{"formula": "a-SiO2 with an OH site density of 4.1 sites/nm²", "case": "reaction O-[C3H9Si]* + Ru(acac)3 → O-Ru(acac)2* + [C3H9Si]acac (Ru(acac)3 = tris(acetylacetonato)ruthenium) at a full inhibitor layer of (dimethylamino)trimethylsilane (bound by SiMe3(NMe2) + H* → SiC3H9* + C2H7N; 2.8 per nm²), less one molecule per cell,, 1.45 nm² cell, gas at 10 Pa", "xc": "transition-state theory on HSE06-D3(BJ)//r2SCAN+rVV10", "remark": "not checked against measurements; a higher saddle may lie on the way; crowded by its periodic images; one patch of a glass that a learned potential made; the slab has a lower form; with estimated vibrations", "common logarithm of the forward reaction rate coefficient (per second, from the adsorbed state) at 250 °C": -25.8}
{"formula": "monolayer NbOCl2 (NbOI2 type)", "case": "at +4% strain along the metal-oxygen chain axis with the other axis held, in a form with the cell's two metals shifted opposite ways, on the polar form's lattice", "xc": "r2SCAN+rVV10", "remark": "not checked against measurements", "energy difference ΔE (this structure minus the polar one) [meV per 8-atom cell]": 25.86}
{"formula": "tetragonal P42/nmc HfO2 with Tb substituting 12.5% of the cation sites and charge-compensating vacancies on 3.12% of the O sites", "case": "stress-free, one quasi-random Hf28Tb4O62 cell", "xc": "r2SCAN+rVV10", "remark": "the tetragonal cell is distorted, and is tetragonal only on average", "average QTAIM atomic charge of Tb [e]": 2.22, "average QTAIM atomic charge of Hf [e]": 2.73, "average QTAIM atomic charge of O [e]": -1.38}
{"formula": "non-crystalline In–Ga–Zn oxide with [In]:[Ga]:[Zn] = 1:1:2", "case": "Zn atom (bonded to 4 O; 3.96 Å from the defect) at an O vacancy holding two H (charge +2; as one H on metal and a hydroxyl; the missing O was bonded to 3 In and 1 Zn; nearest metals Zn at 1.9 Å, In at 2.0 Å, In at 2.3 Å, In at 2.9 Å and Zn at 3.7 Å)", "xc": "r2SCAN", "remark": "such values missed their lab check; a learned potential made the glass", "⁶⁷Zn quadrupole coupling constant (C_Q) [MHz]": 25.5, "EFG asymmetry parameter η": 0.65}
{"formula": "Mo3Al", "sg": "Pm-3n", "xc": "PBEsol + non-self-consistent spin-orbit coupling on rescaled r2SCAN geometries", "remark": "not checked against measurements", "area-normalized bulk ballistic conductance G_bal/A along [111] at 300 K [×10¹⁵ S/m²]": 0.494}
{"formula": "4H-SiC", "case": "substitutional Ga impurity at the Si site, 4H polytype, charge 0, spin 1/2, on the hexagonal site of Si, about C1 symmetry, nucleus: Si with 4 C at 1.87 to 1.90 Å, 4.86 Å from the atom with the most spin", "xc": "PBEsol on HSE06 geometries", "remark": "rough, as it's sensitive to the k-mesh; the isotropic part lacks core polarization", "A_iso(²⁹Si) [MHz]": 6.10, "anisotropic ²⁹Si hyperfine constant b (A∥ = a + 2b) [MHz]": -1.81}
{"formula": "WSi2", "sg": "No. 139", "case": "(112) face, outer planes as cut: W/Si/Si/W at depths of 0.0/0.7/1.3/2.0 Å, axes: 3.2 × 3.2 × 7.9 Å", "xc": "r2SCAN+rVV10//rev-vdW-DF2", "remark": "not checked against measurements", "WF [eV]": 3.9, "experiment": "WSi2 (I4/mmm): work function = 4.62 eV"}
{"formula": "gaseous BaI2", "case": "name: barium diiodide", "xc": "binary-encounter-Bethe (BEB) theory on Hartree-Fock orbitals with an ωB97M-V threshold", "remark": "not checked against measurements; too low, as an outer core shell is left out", "total electron ionization cross section at 10 eV [Å²]": 1.44, "total electron ionization cross section at 12 eV [Å²]": 4.56, "total electron ionization cross section at 15 eV [Å²]": 8.41, "total electron ionization cross section at 20 eV [Å²]": 12.5, "total electron ionization cross section at 30 eV [Å²]": 16.2, "total electron ionization cross section at 50 eV [Å²]": 17.3}
{"formula": "C", "sg": "Fd-3m", "case": "Ti on C's site", "xc": "HSE06", "remark": "less sure for a partly filled d or f shell; a charge may not be stable; the host's gap may be too narrow; this method missed its lab check", "transition level ε(1+/0) measured from the VBM [eV]": 0.01, "transition level ε(1+/0) measured down from the CBM [eV]": 5.29}
{"formula": "a-HfO2 with an OH site density of 6.7 sites/nm²", "case": "reaction Hf(NMe2)4 → HfC8H24N4(H)* (in which the surface's O-H bond parts, with what it took from the surface in brackets; Hf(NMe2)4 = tetrakis(dimethylamido)hafnium) at a full inhibitor layer of ethanol (bound by EtOH + OH* → C2H5O* + H2O; 5.9 per nm²), less one molecule per cell,, 1.19 nm² cell, gas at 10 Pa", "xc": "transition-state theory on HSE06-D3(BJ)//r2SCAN+rVV10", "remark": "not checked against measurements; a product has no bond to the surface, and might desorb; one patch of a glass that a learned potential made; the product can fall back, so it assumes a further step that takes 1 s; with estimated vibrations", "base-10 logarithm of the per-site net rate in s⁻¹ at 150 °C, assuming no competing reactions": -20.2, "base-10 logarithm of the per-site net rate in s⁻¹ at 250 °C, assuming no competing reactions": -20.3, "base-10 logarithm of the per-site net rate in s⁻¹ at 350 °C, assuming no competing reactions": -20.4}
{"formula": "alpha-GaN", "case": "Ga-on-N antisite, charge -1, spin 1/2, about Cs symmetry, nucleus: Ga with 4 Ga at 2.20 to 2.26 Å, part of the defect and with the most spin", "xc": "DD-PBE0 on HSE06 geometries", "⁶⁹Ga quadrupolar coupling constant C_Q [MHz]": 77.1, "Voronoi spin population of the atom [electrons]": 0.332}
{"formula": "amorphous InGaZnO4 of low density (5.53 g/cm³)", "case": "24 In atoms, defect-free, quenched sample 8", "xc": "r2SCAN with semicore states", "remark": "such values missed their lab check, which had only other elements; a learned potential made the glass", "mean absolute C_Q(¹¹⁵In) (all sites) [MHz]": 227, "site-averaged magnitude of the ¹¹⁵In NMR quadrupolar coupling C_Q (13 sites with 5 O in the first coordination shell) [MHz]": 252, "site-averaged magnitude of the ¹¹⁵In NMR quadrupolar coupling C_Q (10 sites with 6 O in the first coordination shell) [MHz]": 200}